| formula | space group | system | method | density of states within about 0.4 eV of the Fermi energy [states/eV per atom] |
|---|---|---|---|---|
| Sc₂Rh₄ZnGa | P4/mmm, no. 123 | neutral gallium vacancy, 32-atom simulation cell | BEEF-vdW | 0.434 |